Calculated properties

| crystal | symmetry | case | theory | remark | result |
|---|---|---|---|---|---|
| As2TeSe2 | C2/m | Sn on As's site, site 4i at 0.12 0 0.43 | HSE06 hybrid DFT | further charges may be stable | (−/+) charge transition level above the VBM 0.31 eV; (−/+) charge transition level below the CBM 0.68 eV |
| FeNi2Rh | I4/mmm | - | r2SCAN + spin-orbit coupling | - | magnetocrystalline anisotropy energy per unit volume 0.77 MJ/m³; magnetocrystalline anisotropy energy 0.076 meV per magnetic atom; anisotropy field 1.4 T; κ (magnetic hardness) 0.73; upper limit of the energy product 366 kJ/m³ |
| K2O3Rh | P63/mcm | - | HSE06 hybrid DFT | - | max. abs. magnetic moment per Rh atom (within atomic spheres) 0.52 μB; max. abs. magnetic moment per O atom (within atomic spheres) 0.11 μB |
| KO2 | C2/c | - | r2SCAN shifted to the HSE06 gap | - | V-number 5.3 |
| Rb4KMg3F12 | Im-3m | - | r2SCAN meta-GGA | - | spin-wave stiffness constant D 369 meV Å²; exchange stiffness 0.48 pJ/m |
| 2H-AgGaO2 | - | - | r2SCAN + spin-orbit coupling | The undoped crystal's own electrons and holes change the coefficient by 10 μV/K or more up to 10¹⁸ per cm³ at 900 K, and the second set's often at heavier doping and lower temperature too. Those values hang on the gap, and on giving electrons and holes the same relaxation time. r2SCAN usually makes a gap too narrow. HSE06 gives these bands a gap of 2.05 eV | S (undoped, τ ∝ 1/DOS, 600 K) -903 μV K⁻¹ |
| FeKS3Ti | Cmcm | - | r2SCAN + spin-orbit coupling | - | magnetocrystalline anisotropy energy per unit volume 0.11 MJ/m³; magnetocrystalline anisotropy energy 0.088 meV per magnetic atom |
| Mn2Pt3Zn | P4/mmm | - | r2SCAN + spin-orbit coupling | - | magnetocrystalline anisotropy energy per unit volume 0.67 MJ/m³; magnetocrystalline anisotropy energy 0.18 meV per magnetic atom |
| FePd3Cu2 | P4/mmm | - | r2SCAN + spin-orbit coupling | - | Fe orbital moment for magnetization along the c axis 0.054 μB; orbital moment per Fe atom (M ∥ a) 0.042 μB |
| In2Mg3S6 | R3 | - | r2SCAN+rVV10 | - | one-dimensional rms displacement of Mg atoms at 0 K 0.061 Å; one-dimensional rms displacement of In atoms at 0 K 0.043 Å; one-dimensional rms displacement of S atoms at 0 K 0.056 Å |
| Cl6Hg2Mg | P-1 | - | r2SCAN+rVV10 | - | zz component of the Hg electric-field-gradient tensor in its principal axis system -37.5 ×10²¹ V/m²; η of the EFG at Hg 0.11 |
| In4SbAs3 | P-43m | As 3d5/2 core level | HSE06 hybrid DFT | - | core-electron binding energy (CEBE) measured from the Fermi level 39.95 eV |